trigonal GaSb2BAs4 [P3m1], lattice parameters set to GaAl2BAs4 values
functional: PBEsol
N(E) within ~0.2 eV of E_F: 0.437 states/eV per atom